Calculated properties

## CoPtGa2Te6 (P-31m)
r2SCAN+rVV10 results
formation enthalpy: -0.2 eV atom⁻¹

## Hf2Ni3As3 (Pnma), without spin polarization
r2SCAN+rVV10 results
formation enthalpy: -0.7 eV atom⁻¹

## HfMn (C2/m)
DFT (r2SCAN) results
formation enthalpy: -0.1 eV atom⁻¹

## CaMnFe4O8 (F-43m)
r2SCAN+U results
formation enthalpy: -2.0 eV atom⁻¹